Computed values

crystal	system	method	remark	result
amorphous SiO2 with an OH coverage of 4.1 nm⁻²	etch step (*O)2SiF2 + HF(g) → (*O)SiF3 + *OH (HF breaking the Si-O back bond; once the site has reacted with 1 HF), initial bond lengths at one Si site: Si–F 1.57 and 1.58 Å, Si–O 1.59 and 1.61 Å, cell area 1.45 nm²	transition-state theory on ωB97M-V//r2SCAN+rVV10	r2SCAN+rVV10 missed its lab check on barriers; one patch of a glass that a learned potential made; one site of one small amorphous model; the surface is metastable, as it has a lower form	log10 r (r in s⁻¹ per free site) from the gas phase at 1 Torr, 25 °C -10.9; log10 r (r in s⁻¹ per free site) from the gas phase at 1 Torr, 250 °C -5.2; log10 r (r in s⁻¹ per free site) from the gas phase at 1 Torr, 600 °C -2.1; log10 of the rate constant (s⁻¹) from the adsorbed state at 25 °C -10.3; log10 of the rate constant (s⁻¹) from the adsorbed state at 250 °C -0.6; log10 of the rate constant (s⁻¹) from the adsorbed state at 600 °C 4.6
otherwise Cl-passivated Ge(001)-2×1 surface	reaction Si3H8(g) → Si2H5* + SiH3* (dissociative adsorption) at the two atoms of one dimer (bare Ge and bare Ge), 2.56 nm² supercell	transition-state theory on rev-vdW-DF2//r2SCAN+rVV10	r2SCAN+rVV10 missed its lab check on barriers; one fragment hasn't reached its own site	log10 r (r in s⁻¹ per free site), from the gas phase at 1 Torr and 300 °C 2.6; log10 r (r in s⁻¹ per free site), from the gas phase at 1 Torr and 400 °C 2.2; log10 r (r in s⁻¹ per free site), from the gas phase at 1 Torr and 500 °C 1.8; log10 of the rate constant in s⁻¹ from the adsorbed state at 300 °C 8.4; log10 of the rate constant in s⁻¹ from the adsorbed state at 400 °C 8.9; log10 of the rate constant in s⁻¹ from the adsorbed state at 500 °C 9.2
otherwise H-covered Si(001)-2×1 with rebonded SB steps	reaction SiF4(g) → SiF3* + F* (dissociative adsorption) at two neighbouring rebonded atoms at a step's foot (bare Si and bare Si), 4.73 nm² cell	transition-state theory on RPBE//r2SCAN+rVV10	r2SCAN+rVV10 missed its lab check on barriers	log10 r (r in s⁻¹ per free site), from the gas phase at 1 Torr and 400 °C -1.6; log10 r (r in s⁻¹ per free site), from the gas phase at 1 Torr and 600 °C -0.6; log10 r (r in s⁻¹ per free site), from the gas phase at 1 Torr and 800 °C 0.0; log10 r (r in s⁻¹ per free site), from the gas phase at 1 Torr and 1000 °C 0.5
otherwise hydrogen-terminated Si(001) 2x1 surface with rebonded SB-type steps	reaction Si2H6(g) → SiH3* + SiH3* (dissociative adsorption) at two neighbouring rebonded atoms at a step's foot (bare Ge and bare Ge), 4.73 nm² supercell	transition-state theory on rev-vdW-DF2//r2SCAN+rVV10	r2SCAN+rVV10 missed its lab check on barriers	log10 r (r in s⁻¹ per free site), from the gas phase at 1 Torr and 400 °C 3.3; log10 r (r in s⁻¹ per free site), from the gas phase at 1 Torr and 600 °C 3.0; log10 r (r in s⁻¹ per free site), from the gas phase at 1 Torr and 800 °C 2.9; log10 r (r in s⁻¹ per free site), from the gas phase at 1 Torr and 1000 °C 2.8; log10 of the rate constant in s⁻¹ from the adsorbed state at 400 °C 9.4; log10 of the rate constant in s⁻¹ from the adsorbed state at 600 °C 10.0
H-covered 4H-SiC(000-1)	reaction CH3(g) + H* → CH4(g) (abstraction by a radical) at a surface C atom, 0.98 nm² cell	transition-state theory on r2SCAN+rVV10	this method missed its lab check on barriers	log10 r (r in s⁻¹ per free site), from the gas phase at 1 Torr and 1100 °C 3.5; log10 r (r in s⁻¹ per free site), from the gas phase at 1 Torr and 1350 °C 3.8; log10 r (r in s⁻¹ per free site), from the gas phase at 1 Torr and 1600 °C 3.9
β-Si3N4(0001) surface with 6.0 NH2/nm² and 6.0 NH/nm²	reaction N-SiH3* + N → N-SiH2* + NH (hydrogen abstraction by a radical; following N-H* + SiH3(NiPr2) → N-SiH3* + HNiPr2; the grafted Si is bonded to one NH of the surface), cell area 1.50 nm²	transition-state theory on RPBE//r2SCAN+rVV10	not checked against measurements	log10 of the barrier-crossing rate in s⁻¹ per vacant site from the gas phase at 100 °C and 1 Torr 2.7; log10 of the barrier-crossing rate in s⁻¹ per vacant site from the gas phase at 200 °C and 1 Torr 3.2; log10 of the barrier-crossing rate in s⁻¹ per vacant site from the gas phase at 300 °C and 1 Torr 3.5; log10 of the barrier-crossing rate in s⁻¹ per vacant site from the gas phase at 400 °C and 1 Torr 3.7